Simulation summary

[r2SCAN] wurtzite CdS (P6₃mc) in which 2.78% of the S sites hold Br, a dopant density of 5.5×10²⁰ cm⁻³, periodic array of neutral dopants, at the undoped r2SCAN+rVV10 lattice (remark: the same calculation in HSE06 missed its lab check): change from spin-orbit coupling in the optical effective mass (undoped host with as many electrons in rigid bands) = 0.0 %
[r2SCAN on r2SCAN+rVV10 geometries] 2H-MoSe₂ (P63/mmc) doped on the Se site to I/(I + Se) = 6.25% (2.0×10²¹ cm⁻³), bulk layered crystal, periodic array of neutral dopants, at the undoped r2SCAN+rVV10 lattice (remark: the same calculation in HSE06 missed its lab check): change from spin-orbit coupling in the optical effective mass (undoped host with as many electrons in rigid bands) = 2 %